crystal; space group; method; remark; result
Y4C2BiS; P-6m2, No. 187; r2SCAN meta-GGA; -; "permittivity at 633 nm (ε1) 4.9; permittivity at 633 nm (ε2) 9.4"
MgAg2Sn; P4/mmm; r2SCAN meta-GGA; metallic, and in good metals electrons carry most of the heat; "electronic thermal conductivity by Wiedemann Franz at 300 K 99 W/(m K); bulk over shear modulus 3.21; longitudinal sound speed 3.72 km/s; transverse sound speed 1.75 km/s; mean sound speed 1.96 km/s; Debye temperature 218 K; minimum lattice thermal conductivity 0.56 W/(m K)"
Al6Ge5; R-3c; GW (G0W0 from r2SCAN); -; calculated band gap 0.9 eV
CoGaSn2Te; P4/mmm, No. 123; r2SCAN meta-GGA; -; "interband ε2 (3 eV) 27; interband ε2 (5 eV) 6.4"